Calculated properties

compound & symmetry & functional & remark & result \\
\hline
Sc$_3$GeTe$_2$ & Immm & r²SCAN+rVV10 & - & elongation of the equilibrium shape 1.16; flatness of the equilibrium shape 1.091; share of the equilibrium shape on its main form of face 36 %; mean surface energy of the equilibrium shape 0.73 J/m²; formation energy of a 5 nm particle -1.109 eV per atom; sphericity of the equilibrium shape 0.84 \\
LaB$_6$ (lanthanum hexaboride) & Pm$\bar{3}$m & r2SCAN & - & net magnetic moment 0.0 μB per atom \\
La$_2$Zn$_6$Ge$_3$ & P$\bar{6}$2m & r2SCAN & - & shear modulus 57 GPa; Young's modulus 139 GPa \\
CrTiTe4 & C2/m & r²SCAN+rVV10 & the magnetic order is undecided & largest atomic moment 2.96 μB; magnetisation 0.19 T; size of the spin polarisation at Fermi level 34 %; lead of parallel spins over the best other order 1 meV per magnetic atom \\
alpha-dinitrogen tetroxide & - & HSE06 & - & computed band gap 4.4 eV \\
scheelite-type calcium selenate & - & r2SCAN & - & density-of-states mass of the electrons 0.58 mₑ; density-of-states mass of the holes 17.39 mₑ; electrons' least distance to the next band, among the states near their edge 1.51 eV; electron mass in the lightest direction 0.57 mₑ; electron mass in the heaviest direction 0.65 mₑ; distance from the electrons' edge to the other spin's 0.00 eV \\
AuSiP & R3m & r2SCAN & - & energy of the cheapest swap of two unlike atoms 2.77 eV \\
Ga$_2$Si$_2$O$_7$ & C2/m & DD-r²SCANH with spin-orbit coupling & - & excess of the least direct gap over the band gap by DD-r2SCANH 0.00 eV \\
Fe$_6$GaAl$_5$ & Cmmm & r2SCAN & - & density 5.84 g/cm³; energy above competing phases 0 meV/atom; cohesive energy 4.30 eV/atom; states at Fermi level 0.22 per eV per atom \\
NdMg$_5$Sb$_4$ & P$\bar{3}$m1 & r²SCAN+rVV10 & - & formation energy -0.6 eV per atom \\
WAl$_3$ & I4/mmm & r2SCAN & - & net magnetic moment 0.0 μB per atom \\
Sr$_2$PaO$_4$ & Pbam & PBEsol+U & without LO-TO splitting & highest zone-center phonon frequency 567 cm⁻¹ \\